DFT results

DFT (r2SCAN) predicts that Cs2CaP4O12 (I-4, #82) has an effective mass of conduction electrons within the a–b plane of 0.52 m_e and an effective electron mass in the c direction of 0.59 m_e.
DFT (r2SCAN) predicts that HfCoRhCu (Pmmm, #47) has a 450 nm reflectance of 60 %, a 550 nm reflectance of 59 %, a 633 nm reflectance of 58 % and a 650 nm reflectance of 58 %.
r²SCAN+U gives RaCrP2O7 (P-1, #2) an energy above the ground-state hull of 0.0 meV/atom, a theoretical density of 4.94 g cm⁻³ and a DFT+SOC formation energy of -2.724 eV per atom.
DFT (r2SCAN) predicts that BaScV2O8 (P-3m1, #164) has a calculated band gap of 0.00 eV.
DFT (r2SCAN) gives Rh2CuGe (Fm-3m) an E_form of -0.39 eV per atom.
DFT (r2SCAN) predicts that LaGeO3Cl (C2/m, #12) has a volume per atom of 16.2 Å^3/atom.
r²SCAN shifted to the HSE06 gap + spin-orbit coupling predicts that Bi24V2O41 (P222, #16) has a n(0) of 2.39, an ion-clamped dielectric constant of 5.70, a refractive index at 589 nm of 2.52, a static electronic birefringence of 0.054, a Δn at 589 nm of 0.085 and an optical absorption edge at 1 μm⁻¹ (direct transitions only) of 2.78 eV.
DFT (r2SCAN) gives PdAg (Pmmn) a volume per atom of 16.0 Å^3/atom.